cubic BaTiO3, +0.75% shear strain between [110] and [001]; DFT (PBEsol); average nearest-neighbour interatomic distance 2.154 angstrom; minimum first-shell distance around O 1.991 angstrom; longest center-to-vertex distance in the O coordination polyhedron 1.991 angstrom
CsAg3O2 [P-3m1]; DFT (PBE); average nearest-neighbour interatomic distance 2.358 angstrom; lattice parameter a 5.800 angstrom; average Ag-site bond length (2 nearest neighbors) 2.086 angstrom
ZrPtS2Se2 [P-3m1, no. 164], +4.5% shear strain between [1-100] and [11-20]; PBE+D3(BJ); average nearest-neighbour interatomic distance 2.517 angstrom; minimum first-shell distance around Se 2.479 angstrom; longest center-to-vertex distance in the Se coordination polyhedron 2.690 angstrom
indium telluride In2Te3, isolated sheet, -1% biaxial strain in its plane; DFT (PBEsol); average nearest-neighbour interatomic distance 2.895 angstrom; distance between the outermost atomic planes 7.059 angstrom; minimum first-shell distance around Te 2.845 angstrom; longest center-to-vertex distance in the Te coordination polyhedron 3.098 angstrom
ordered W0.25Mo0.75Se2 [P-6m2, no. 187], +4.5% shear strain between [0001] and [11-20]; PBE+D3(BJ); average nearest-neighbour interatomic distance 2.525 angstrom; minimum first-shell distance around Mo 2.523 angstrom; longest center-to-vertex distance in the Mo coordination polyhedron 2.529 angstrom
sodium arsenide Na3As [P63/mmc, no. 194], on the lattice of Na3Sb; DFT (PBEsol); average nearest-neighbour interatomic distance 3.080 angstrom; average As-site bond length (11 nearest neighbors) 3.292 angstrom
gallium tantalum selenide GaTaSe4 [P2/m, no. 10], +3% uniaxial strain along [001], other dimensions held; PBE+D3(BJ); average nearest-neighbour interatomic distance 2.562 angstrom; minimum first-shell distance around Ta 2.579 angstrom; longest center-to-vertex distance in the Ta coordination polyhedron 2.623 angstrom
ordered Ti1.5Hf1.5AlC2 [P-3m1, no. 164], on the lattice of Ti3Nb3Al2C4; DFT (PBEsol); average nearest-neighbour interatomic distance 2.240 angstrom; average distance from the Hf site to its first coordination shell 2.216 angstrom
hafnium rhodium germanide HfRhGe [P-62m, no. 189], +2% biaxial strain in the (0001) plane, other dimensions held; DFT (r2SCAN); average nearest-neighbour interatomic distance 2.641 angstrom; minimum first-shell distance around Hf 2.797 angstrom; longest center-to-vertex distance in the Hf coordination polyhedron 3.462 angstrom
ordered In0.125Ga0.75Sc0.125N [P-42m, no. 111], on the lattice of InGa6AlN8; DFT (PBE); average nearest-neighbour interatomic distance 1.974 angstrom; average Sc-site bond length (4 nearest neighbors) 2.051 angstrom
ordered Mg0.5Cd0.25Zn0.25O [Pm, no. 6], +1.6% biaxial strain in the (001) plane, other dimensions held; DFT (PBE); average nearest-neighbour interatomic distance 2.032 angstrom; minimum first-shell distance around Zn 2.004 angstrom; longest center-to-vertex distance in the Zn coordination polyhedron 2.065 angstrom
RuNiAl2 intermetallic [P4/mmm, no. 123], +3% biaxial strain in the (001) plane, other dimensions held; DFT (PBE); average nearest-neighbour interatomic distance 2.608 angstrom; minimum first-shell distance around Al 2.604 angstrom; longest center-to-vertex distance in the Al coordination polyhedron 3.092 angstrom
TiNi5 intermetallic [F-43m, no. 216], on the lattice of ZrNi5; DFT (LDA); average nearest-neighbour interatomic distance 2.438 angstrom; average Ti-site bond length (16 nearest neighbors) 2.742 angstrom
hexagonal Ge2Sb2Te5 [P-3m1], -3% biaxial strain in the (0001) plane, other dimensions held; rev-vdW-DF2; average nearest-neighbour interatomic distance 2.947 angstrom; minimum first-shell distance around Sb 2.972 angstrom; longest center-to-vertex distance in the Sb coordination polyhedron 3.151 angstrom
Ga3AlAs3Sb [Cm], +1.8% shear strain between [010] and [100]; DFT (PBEsol); average nearest-neighbour interatomic distance 2.470 angstrom; minimum first-shell distance around As 2.433 angstrom; longest center-to-vertex distance in the As coordination polyhedron 2.497 angstrom
Au2BiSbSe4 [Cc], on the lattice of Au2BiSbS4; DFT (PBE); average nearest-neighbour interatomic distance 2.530 angstrom; average distance from the Se site to its first coordination shell 2.526 angstrom